Calculated properties

[HSE06 ΔSCF on r2SCAN+rVV10 geometries] adsorbate-free Si(100) with buckled Si-Si dimers in a p(2×2) arrangement, Cl atom (bonded to In) of intact adsorbed InCl3, coverage 0.85 per nm² (remark: not checked against measurements; partly dissociated, with a bond stretched by over 18%; at best metastable, as a reacted form is lower; a charge-transfer final state, so the main line may lie higher): Cl 2p3/2 core-level shift with respect to In-bound Cl in gaseous InCl₃ = -3.04 eV
[r2SCAN ΔSCF on r2SCAN+rVV10 geometries] bare (0001)-oriented ruthenium surface, Cl atom (bonded to Hf) of intact adsorbed HfCl4, coverage 0.99 per nm² (remark: not checked against measurements): chemical shift of the chlorine 2p3/2 binding energy relative to chlorine bonded to hafnium in HfCl₄ vapour, corrected by adding the work function of the adsorbate-free surface = -2.82 eV, initial-state Cl 2p3/2 chemical shift referenced to Hf-bonded Cl in the free HfCl₄ molecule, after adding the surface's pre-adsorption work function = -0.80 eV, electronic relaxation part of the work-function-corrected chlorine 2p3/2 XPS shift vs. Cl attached to Hf in HfCl₄ vapour (Φ of the adsorbate-free surface added) = -2.02 eV